First-principles data

Q: What does PBE+U give for La2Ti2O7 (Cmc21) (remark: doubtful)?
A: The hole conductivity effective mass (directional harmonic mean) is 3.964 m₀.